| Compound | Space group | Method | Remark | Result |
|---|---|---|---|---|
| tetragonal Ce₂In₅Bi | I4/mmm | r2SCAN | - | highest magnetic moment on any atom 1.01 Bohr magnetons; magnitude of the spin polarization at the Fermi level 0.0 % |
| triclinic BeNiF₅ | P1 | r²SCAN+U | - | highest magnetic moment on any atom 1.68 Bohr magnetons; saturation magnetisation μ_0M_s 0.16 T; energy of the lowest non-ferromagnetic order relative to the ferromagnetic state 0.0 meV per magnetic atom |
| EuGaGe | P63/mmc | r2SCAN | - | highest magnetic moment on any atom 6.80 Bohr magnetons; saturation magnetisation μ_0M_s 0.00 T; magnitude of the spin polarization at the Fermi level 0.0 %; energy of the lowest non-ferromagnetic order relative to the ferromagnetic state -9 meV per magnetic atom |
| Sr2CoO4 | I4/mmm | r2SCAN | - | highest magnetic moment on any atom 1.68 Bohr magnetons; saturation magnetisation μ_0M_s 0.27 T; magnitude of the spin polarization at the Fermi level 73 %; energy of the lowest non-ferromagnetic order relative to the ferromagnetic state 6 meV per magnetic atom |
| antiperovskite Cr₃PtN | - | PBEsol | - | highest magnetic moment on any atom 1.30 Bohr magnetons; saturation magnetisation μ_0M_s 0.19 T; magnitude of the spin polarization at the Fermi level 3 %; energy of the lowest non-ferromagnetic order relative to the ferromagnetic state -39 meV per magnetic atom |
| monoclinic Sr₂NbMoO₆ | P2₁/c | r2SCAN | - | highest magnetic moment on any atom 1.08 Bohr magnetons; saturation magnetisation μ_0M_s 0.00 T; magnitude of the spin polarization at the Fermi level 4 %; energy of the lowest non-ferromagnetic order relative to the ferromagnetic state -253 meV per magnetic atom |
| tetragonal Tl₄Cu₃O₄Br₂ | P4/mmm | r²SCAN+rVV10 | - | highest magnetic moment on any atom 0.55 Bohr magnetons; magnitude of the spin polarization at the Fermi level 50 % |
| orthorhombic FeTiS₂I₂ | Imm2 | r²SCAN+rVV10 | - | highest magnetic moment on any atom 3.34 Bohr magnetons; saturation magnetisation μ_0M_s 0.00 T; energy of the lowest non-ferromagnetic order relative to the ferromagnetic state -75.6 meV per magnetic atom |
| Ni4CoO4(PO4) | I-4m2 | r2SCAN | - | highest magnetic moment on any atom 2.59 Bohr magnetons; saturation magnetisation μ_0M_s 0.34 T |
| tetragonal Cs₃MnF₆ | I4/mmm | r²SCAN+U | the magnetic order is undecided | highest magnetic moment on any atom 3.30 Bohr magnetons; saturation magnetisation μ_0M_s 0.22 T; energy of the lowest non-ferromagnetic order relative to the ferromagnetic state 0.0 meV per magnetic atom |
| orthorhombic V₂CoB₂ | Cmmm | PBE | - | highest magnetic moment on any atom 1.26 Bohr magnetons; saturation magnetisation μ_0M_s 0.45 T; magnitude of the spin polarization at the Fermi level 2 %; energy of the lowest non-ferromagnetic order relative to the ferromagnetic state 13 meV per magnetic atom |
| Eu2GdO2Cl3 | C2/m | PBE | - | highest magnetic moment on any atom 6.66 Bohr magnetons; saturation magnetisation μ_0M_s 0.44 T |
| cubic HfMnCo₂ | Fm-3m | r2SCAN | - | highest magnetic moment on any atom 3.49 Bohr magnetons; saturation magnetisation μ_0M_s 1.09 T; magnitude of the spin polarization at the Fermi level 64 %; energy of the lowest non-ferromagnetic order relative to the ferromagnetic state 148.7 meV per magnetic atom |
| monoclinic K₂MnAuF₈ | C2/m | HSE06+D3 | - | highest magnetic moment on any atom 3.23 Bohr magnetons; saturation magnetisation μ_0M_s 0.00 T; energy of the lowest non-ferromagnetic order relative to the ferromagnetic state 0.0 meV per magnetic atom |
| hexagonal ZrMn₆Ge₅Si | P-6m2 | r2SCAN | - | highest magnetic moment on any atom 2.39 Bohr magnetons; saturation magnetisation μ_0M_s 0.00 T; magnitude of the spin polarization at the Fermi level 0.0 %; energy of the lowest non-ferromagnetic order relative to the ferromagnetic state -17 meV per magnetic atom |
| GdCu2 | P6/mmm | PBE | - | highest magnetic moment on any atom 6.99 Bohr magnetons; saturation magnetisation μ_0M_s 0.00 T; magnitude of the spin polarization at the Fermi level 0.0 %; energy of the lowest non-ferromagnetic order relative to the ferromagnetic state -8 meV per magnetic atom |
| triclinic NaCrF₃ | - | r²SCAN+U | the magnetic order is undecided | highest magnetic moment on any atom 3.11 Bohr magnetons; saturation magnetisation μ_0M_s 0.73 T; energy of the lowest non-ferromagnetic order relative to the ferromagnetic state 0.0 meV per magnetic atom |
| CrSi2P2Cl2 | Cm | r2SCAN | - | highest magnetic moment on any atom 3.41 Bohr magnetons; saturation magnetisation μ_0M_s 0.00 T; energy of the lowest non-ferromagnetic order relative to the ferromagnetic state -43.8 meV per magnetic atom |
| tetragonal Li₂Mn₃O₄ | P-4 | r2SCAN | - | highest magnetic moment on any atom 4.05 Bohr magnetons; saturation magnetisation μ_0M_s 0.00 T; energy of the lowest non-ferromagnetic order relative to the ferromagnetic state -216 meV per magnetic atom |
| orthorhombic Ni₄Rh₃Pt | C222 | r2SCAN | - | highest magnetic moment on any atom 0.97 Bohr magnetons; saturation magnetisation μ_0M_s 0.77 T; magnitude of the spin polarization at the Fermi level 57 %; energy of the lowest non-ferromagnetic order relative to the ferromagnetic state 45 meV per magnetic atom |
| monoclinic NbVBr₂Cl₂ | P2/c | r²SCAN+U+rVV10 | - | highest magnetic moment on any atom 2.42 Bohr magnetons; saturation magnetisation μ_0M_s 0.00 T; energy of the lowest non-ferromagnetic order relative to the ferromagnetic state -216 meV per magnetic atom |
| VFe2B2 | Amm2 | r2SCAN | the magnetic order is undecided | highest magnetic moment on any atom 2.38 Bohr magnetons; saturation magnetisation μ_0M_s 0.00 T; magnitude of the spin polarization at the Fermi level 0.0 %; energy of the lowest non-ferromagnetic order relative to the ferromagnetic state -1 meV per magnetic atom |
| monoclinic PdVBr₄ | P2/m | r2SCAN | the magnetic order is undecided | highest magnetic moment on any atom 2.44 Bohr magnetons; saturation magnetisation μ_0M_s 0.07 T; magnitude of the spin polarization at the Fermi level 100 % |
| orthorhombic GdScS₃ | Pnma | r²SCAN+rVV10 | - | highest magnetic moment on any atom 6.97 Bohr magnetons; saturation magnetisation μ_0M_s 0.00 T; energy of the lowest non-ferromagnetic order relative to the ferromagnetic state -1 meV per magnetic atom |